Compound  Symmetry  Case  Functional  Remark  Result
orthorhombic KScCl$_{4}$  Pbcn  -  r²SCAN+rVV10  has imaginary modes  most imaginary phonon frequency -16 cm-1; highest lattice vibrational frequency 387 cm-1; highest LO phonon frequency at Γ 387 cm-1
monoclinic ordered Cd$_{0.5}$Zn$_{0.5}$Te  Cm  -  r²SCAN+rVV10  -  vibrational Helmholtz energy A$_{vib}$ at 50 K 19 meV/atom; vibrational Helmholtz energy A$_{vib}$ at 100 K 12 meV/atom; vibrational Helmholtz energy A$_{vib}$ at 200 K -17 meV/atom; vibrational Helmholtz energy A$_{vib}$ at 298 K -58 meV/atom; vibrational Helmholtz energy A$_{vib}$ at 600 K -226 meV/atom; vibrational Helmholtz energy A$_{vib}$ at 1000 K -510 meV/atom
Gd2HfO5  Pnma  at 300 K  r²SCAN  -  median speed of heat-carrying phonons along the highest-κ direction 2.1 km s⁻¹; median phonon scattering time for heat-carrying modes in the direction of best heat conduction 17 ps
CaCuAs  P63/mmc  -  r²SCAN  without LO-TO splitting  highest optical phonon frequency at Γ 250 cm-1